Computed values

alpha-Cr<sub>2</sub>Ti by optB86b-vdW => calculated band gap 0.00 eV
BaMgCu2V2O8 [P-3] by DFT-PBEsol => formation energy -2.23 eV per atom
1T-Te<sub>2</sub>V, [1-100], [11-20] shear strain component = +4.5% by HSE06+D3(BJ) (remark: without LO-TO splitting) => highest zone-center phonon frequency 290 cm⁻¹
As<sub>4</sub>BGa<sub>2</sub>In [R3m] by HISS (remark: doubtful) => calculated band gap 0.40 eV
tantalum niobium cobalt germanide (Ta<sub>3</sub>NbCo<sub>4</sub>Ge<sub>4</sub>) [P-43m], -0.5% strain applied along the [110] axis by HSE12 => calculated band gap 1.95 eV
InAlS3 [R32] by N12-SX => calculated smallest direct gap 2.866 eV
tungsten vanadium carbide (W<sub>2</sub>VC<sub>3</sub>) [Cm] by DFT (r2SCAN) => electron-phonon coupling constant λ 0.564, electrons' mean free path at 300 K 3.695 nm
As<sub>6</sub>In<sub>7</sub>P [R3m] by CHGNet 0.3.0 (machine-learned potential) => lowest optical phonon at the zone centre (negative if imaginary) 10.14 cm⁻¹
CSZr<sub>2</sub> MAX phase, (10-10) biaxial strain, ε = +3% by DFT (r2SCAN) => density of states within about 0.2 eV of the Fermi level 0.207 states/eV per atom, energy relative to the unstrained cell 29.96 meV/atom, mean in-plane stress, positive in tension 9.889 GPa
ClHORb<sub>2</sub> [P2<sub>1</sub>/m] by B1WC => calculated band gap 5.08 eV
As<sub>2</sub>B<sub>2</sub>GaSb [Imm2] by HSE12s => density of states within about 0.2 eV of the Fermi level 0.038 states/eV per atom
intermetallic Sc<sub>2</sub>PtGa<sub>3</sub> [P3m1] by DFT-PBEsol (remark: without LO-TO splitting) => highest zone-center phonon frequency 254 cm⁻¹